Calculated properties

formula & symmetry & case & functional & remark & result \\
\hline
ZnSnO$_{3}$ glass & - & reaction Sn-O + NH3 → Sn-NH2 + H-O of one molecule with one Sn-O bond, minimum over the sampled bonds of this type & PBE0-D3(BJ) on r2SCAN+rVV10 geometries & the same calculation in r2SCAN+rVV10 missed its lab check on reaction energies; a learned potential made the glass; the search is unsure in glasses with a metal; may be too high, as the bonds picked for it gave no value; the attacked bond doesn't fully break; includes a lasting rearrangement of the glass & reaction energy relative to the gas-phase molecule and the pristine glass (negative = exothermic) 0.37 eV \\
Ga dangling bond back-bonded to three N atoms near the interface of SiO$_{2}$ on the polar faces of Al$_{0.25}$Ga$_{0.75}$N & - & 0.6 Å into the Al0.25Ga0.75N from interface 1, the metal face, (0001), of Al0.25Ga0.75N against SiO2, total charge 0, reaction: among the atoms of Ga-H + HF, a step that breaks Ga-H and F-H and forms Al-F and H-H & HSE06 + transition-state theory with a kT/h prefactor & one path at one site in one model; a more direct path may be much lower; an end point may not be fully relaxed; not checked against measurements & log10 of the ZPE-corrected reverse rate constant in s⁻¹ at 125 °C 5.5; log10 of the ZPE-corrected reverse rate constant in s⁻¹ at 400 °C 8.7 \\
RuSi & #221 & Ni$_{i}$ diffusion & RPBE on r2SCAN geometries & not checked against measurements & migration barrier in all three dimensions 0.34 eV; solution energy at the highest saddle point, relative to bulk Ni 5.60 eV \\
amorphous In-Zn oxide (In:Zn = 2:1) & - & O atom (bonded to 3 In and 1 Zn at 1.97 to 2.23 Å), defect-free, quenched sample 3 & r2SCAN & such values missed their lab check; a learned potential made the glass; the sign means little, as η is near 1 & ¹⁷O C_Q 2.22 MHz; EFG tensor asymmetry 0.90 \\
a Si dangling bond (backed by three O) near the interface of SiO2 on Si(001) (model 2) & - & 2.6 Å into the amorphous SiO2 from interface 1, total charge 0, reaction: Si• + H2S → Si-SH + H & r2SCAN & one path at one site in one model; the bonds that change differ from those named; the released atom ends up bonded, not free; only H's modes are counted; not checked against measurements & ΔZPE of the forward barrier for H -0.197 eV; ΔE$_{ZPE}$‡ (forward, D) -0.139 eV; ΔZPE of the reverse barrier with hydrogen -0.059 eV; zero-point correction to the reverse barrier with deuterium -0.042 eV; zero-point energy correction to the reaction energy, with hydrogen -0.138 eV; zero-point energy contribution to ΔE of reaction, with deuterium -0.098 eV \\
In monomer at a close-packed step on Nb(110) & - & - & transition-state theory on PBEsol & the same calculation in r2SCAN+rVV10 missed its lab check on barriers; only a scale, as the barrier is under 3 kT & per-path rate constant for adatom hopping on the terrace at 250 °C 7.3e+10 s⁻¹; per-path rate constant for adatom hopping on the terrace at 400 °C 1.3e+11 s⁻¹ \\
a-Sn-Zn-O (Sn:Zn = 1:2) containing an H_i defect & - & in charge state +1, bonded as H–O(Sn)(Zn)2 with O–Sn 2.12 Å and O–Zn 2.12, 2.30 Å, next O 1.66 Å from H & r2SCAN & a learned potential made the glass; this method's wavenumbers just missed their lab check & O-H stretching mode frequency (harmonic) 2928 cm^-1; O-H bond length 1.005 Å; QTAIM charge of H 0.61 e \\
amorphous In-Zn-O with In:Zn = 1:2 & - & O atom (bonded to 2 In and 2 Zn; 2.47 Å from the defect) at an O vacancy holding one H (charge -1; as H on metal; the missing O was bonded to 2 In and 2 Zn; nearest metals Zn at 1.9 Å, In at 2.1 Å, Zn at 2.4 Å, In at 2.5 Å and Zn at 2.9 Å) & LAK on r2SCAN geometries & such values missed their lab check; a learned potential made the glass; it may ionize in a larger cell; metals trap two of the electrons, and in HSE06 such forms are almost never as stable as charge +1; includes a lasting rearrangement of the glass & ¹⁷O C_Q -1.27 MHz \\